We ran HSE on NaAuC2 (space group P4/mmm) and found that its theoretical minimum vertical band gap is 2.242 eV.